First-principles data

Sn3Pd2RuMg3 (P-62m, #189), (10-10)-oriented surface, 19.7 Å thick layer by HISS → calculated bandgap energy 0.00 eV
Ag2ThBa2Se5 (C2/m, #12), (010)-oriented surface, 8.7 Å thick layer by HSE06 → calculated bandgap energy 2.28 eV
KTlCl4 (I41/a), (001) surface, 7.5 Å film by r2SCAN → calculated bandgap energy 3.14 eV
ZrSe2 (P-6m2) by HSE03 → calculated bandgap energy 0.43 eV; vs experiment: ZrSe2 (phase not stated): band gap 1.2 eV (single crystal, 298 K, indirect, E perpendicular to c, optical transmission)
CoIr8 (I4/mmm, #139) by HSE06 → calculated bandgap energy 0.00 eV
In5AgMg4, (110) slab, around 9 Å in thickness by HISS → calculated bandgap energy 0.00 eV
Zn3YCa2 (P4/mmm, #123) by LDA → calculated bandgap energy 0.00 eV
Ga2In2S3Se (Cm, #8) by LDA → calculated bandgap energy 0.84 eV
AgPt3Au4Al8 (P1) by r2SCAN → calculated bandgap energy 0.00 eV
MoRb2O2S2 (C2/c, #15), (001)-oriented surface, 12.7 Å thick layer by LDA → calculated bandgap energy 2.39 eV
InNbO4 (P2/c) by HSE03 → calculated bandgap energy 4.61 eV
Sr4Sb2N (I4/mmm, #139), (100)-oriented surface, 10.0 Å thick layer by r2SCAN → calculated bandgap energy 0.00 eV
Cu2NiCo2 (R-3m, #166), (10-11)-oriented surface, 6.4 Å thick layer by r2SCAN → calculated bandgap energy 0.00 eV
Cu2GeTe3, (010) slab, ≈13 Å thick, Te → S substitution at the outermost Te sites by r2SCAN → calculated bandgap energy 0.00 eV
GaAg2BS4 (I-4, #82), (100)-oriented surface, 11.0 Å thick layer by r2SCAN+rVV10 → calculated bandgap energy 1.44 eV
TiZr2Ge2 (P4/mbm, #127), (101)-oriented surface, 11.6 Å thick layer by HSE06 → calculated bandgap energy 0.00 eV
Ba3AsPO2Se6 (P3m1) by MS1 → calculated bandgap energy 1.17 eV
HgSb2 (I41/amd, #141), (110)-oriented surface, 4.1 Å thick layer by HSE06 → calculated bandgap energy 1.06 eV
Fe2YBSi (I4mm, #107), (100)-oriented surface, 3.7 Å thick layer by HSE06 → calculated bandgap energy 0.00 eV
LaRb2CsF6 (C2/m, #12), (010)-oriented surface, 14.0 Å thick layer by vdW-DF3-opt1 → calculated bandgap energy 5.05 eV
InAgPd2Sc4 (R-3m, #166), (10-10)-oriented surface, 4.1 Å thick layer by HSE06 → calculated bandgap energy 0.00 eV
Sr2PdCuAs2 (P-6m2) by HSE06 → calculated bandgap energy 0.00 eV
RhTeBr (P21/m, #11), ultrathin sheet, 2-layer by HSE12s → calculated bandgap energy 1.19 eV
PdLa2As (Cmcm, #63), (001)-oriented surface, 6.5 Å thick layer by HSEsol → calculated bandgap energy 0.00 eV